Calculated properties

crystal	symmetry	theory	volume [Å³ per atom]
V10CuAu	C2/m	HISS+SOC	13.2